Simulation summary

According to PBEsol, ordered PtGe₀.₅Si₀.₅ (space group Pmc2₁, No. 26) (+2.4% strain applied along the [001] axis) has a longest Ge bond length in the first coordination shell of 2.971 angstrom and a mean transverse normal strain of -0.810 %.

At the PBE level, GeSi₂N₄ (space group Cc, No. 9) ((001) in-plane biaxial strain of -2%) shows a longest Ge bond length in the first coordination shell of 1.844 angstrom and an ε_zz (z normal to the (001) plane) of 1.177 %.

According to PBE, NiPtGe₂ (space group Pmc2₁, No. 26) ((001) in-plane biaxial strain of +2.4%) has a longest Ge bond length in the first coordination shell of 2.997 angstrom and an ε_zz (z normal to the (001) plane) of -2.457 %.

According to PBEsol, ordered Si₀.₅Ge₀.₂₅Sn₀.₂₅ (space group Cm, No. 8) ((001) in-plane biaxial strain of +0.5%) has a longest Ge bond length in the first coordination shell of 2.647 angstrom and an ε_zz (z normal to the (001) plane) of -0.191 %.

According to PBEsol, Ni₂Ir₂SiGe₃ (space group Pm, No. 6) ((001) in-plane biaxial strain of +3%) has a longest Ge bond length in the first coordination shell of 2.931 angstrom and an ε_zz (z normal to the (001) plane) of -3.139 %.

At the PBEsol level, Fe₃Mn₃HfSiGe₅ (space group P2, No. 3) ((100) in-plane biaxial strain of -1.6%) shows a longest Ge bond length in the first coordination shell of 3.152 angstrom and an ε_zz (z normal to the (100) plane) of 0.994 %.

At the rVV10 level, alpha-GeSe (space group Pnma, No. 62) ((100) in-plane biaxial strain of -2%) shows a longest Ge bond length in the first coordination shell of 2.624 angstrom and an ε_zz (z normal to the (100) plane) of 0.917 %.

According to PBEsol, ordered Ge₀.₅Si₀.₅O₂ (space group Cmmm, No. 65) (-2.4% strain applied along the [001] axis) has a longest Ge bond length in the first coordination shell of 1.942 angstrom and a mean transverse normal strain of 0.795 %.

According to rev-vdW-DF2, SnGeSSe (space group P2₁/m, No. 11) ((001) in-plane biaxial strain of -0.5%) has a longest Ge bond length in the first coordination shell of 2.638 angstrom.

At the PBE level, ZnGePAs (space group I2₁2₁2₁, No. 24) (+2% strain applied along the [010] axis) shows a longest Ge bond length in the first coordination shell of 2.466 angstrom and a mean transverse normal strain of -0.592 %.

According to r2SCAN, GeSc₂SeTe₃ (space group Imm2, No. 44) (remark: doubtful) has a longest Ge bond length in the first coordination shell of 3.111 angstrom.

At the PBEsol level, FeGe2 (space group Fmmm) (+2% biaxial strain in the (001) plane) shows a longest Ge bond length in the first coordination shell of 3.176 angstrom and an ε_zz (z normal to the (001) plane) of -0.900 %.

At the PBEsol level, MoTi₃Si₃Ge (space group Pmm2, No. 25) ((001) in-plane biaxial strain of -2.4%) shows a longest Ge bond length in the first coordination shell of 2.904 angstrom and an ε_zz (z normal to the (001) plane) of 2.845 %.

According to r2SCAN, MnP-type RhGe (+0.8% strain applied along the [100] axis) has a longest Ge bond length in the first coordination shell of 2.866 angstrom and a mean transverse normal strain of -0.359 %.

According to r2SCAN, Si2GeO6 (space group C2) (+2.4% biaxial strain in the (001) plane) has a longest Ge bond length in the first coordination shell of 1.738 angstrom and an ε_zz (z normal to the (001) plane) of -0.867 %.

At the PBEsol level, ordered TiSi₀.₇₅Ge₀.₂₅ (space group P2/m, No. 10) (-1.6% strain applied along the [001] axis) shows a longest Ge bond length in the first coordination shell of 2.960 angstrom and a mean transverse normal strain of 0.625 %.

According to PBEsol, CoNi2GeSi2 (space group Pm) (-1.5% biaxial strain in the (001) plane) has a longest Ge bond length in the first coordination shell of 2.689 angstrom and an ε_zz (z normal to the (001) plane) of 2.324 %.

At the PBE level, GeWO₅ (space group Pmma, No. 51) (+0.5% strain applied along the [100] axis) shows a longest Ge bond length in the first coordination shell of 2.003 angstrom and a mean transverse normal strain of -0.147 %.

According to PBE, NiCoGeSi (space group P2₁, No. 4) ((001) in-plane biaxial strain of -2%) has a longest Ge bond length in the first coordination shell of 2.877 angstrom and an ε_zz (z normal to the (001) plane) of 2.459 %.

According to PBEsol, GeSi₂ (space group Cm, No. 8) ((001) in-plane biaxial strain of -0.75%) has a longest Ge bond length in the first coordination shell of 2.439 angstrom and an ε_zz (z normal to the (001) plane) of 0.558 %.

According to PBEsol, PtPdGeSi (space group Pm, No. 6) (under 10 GPa) has a longest Ge bond length in the first coordination shell of 2.837 angstrom and a volumetric change of -5.107 %.

According to PBE, Pd₂GeBi (space group Cm, No. 8) (-0.5% strain applied along the [100] axis) has a longest Ge bond length in the first coordination shell of 2.939 angstrom and a mean transverse normal strain of 0.205 %.

At the PBE level, ordered Ge₀.₃Si₀.₇ (space group Cm, No. 8) ((100) in-plane biaxial strain of +1%) shows a longest Ge bond length in the first coordination shell of 2.473 angstrom and an ε_zz (z normal to the (100) plane) of -0.474 %.

At the PBEsol level, ordered Si₀.₅Ge₂.₅N₄ (space group Pm, No. 6) (-1.5% strain applied along the [010] axis) shows a longest Ge bond length in the first coordination shell of 1.872 angstrom and a mean transverse normal strain of 0.305 %.